Q: What does DFT-LDA give for substitutional tin on the aluminum site (Sn_Al) (site 1 of 2) in aluminum hafnium zirconium carbide (Al4Hf2ZrC6) (R-3m) (1 out of 16) (remark: doubtful: it includes the strain energy of another functional's geometry)?
A: The substitution energy is 2.04 eV.

Q: What does HSE give for substitutional yttrium on the scandium site (Y_Sc) in scandium palladium telluride (Sc2Pd8Te) (P4/mmm) (1 out of 6)?
A: The substitution energy is 0.00 eV.